Computed values

| crystal | space group | case | functional | remark | vertical transition energy for radiative hole capture, initial charge state -2 [eV] | vertical excitation energy from the VBM to the defect level, initial charge state -1 [eV] |
|---|---|---|---|---|---|---|
| monoclinic HfO₂ | No. 14 | (Hᵢ–Al_Hf) defect complex, net spin 1 μB at charge -1 and 0 μB at charge -2, in a metastable form at charge -1 | DFT-HSE06 | one charge is never the lowest (negative U); it has rearranged away from the named sites; the host also self-traps holes; such energies were too low in their lab check | 1.12 | 4.71 |